First-principles data

- V at the Σ3 (111)[1-10] symmetric tilt grain boundary in fcc Cu, most stable site, one solute atom per 0.66 nm²: r2SCAN meta-GGA smallest V-Cu spacing around the V solute 2.56 Å, Q_Bader(V solute) 1.02 e, atomic magnetic moment of the V solute, Hirshfeld partitioning 2.01 μB, Voronoi polyhedral volume of the V solute atom 11.9 Å³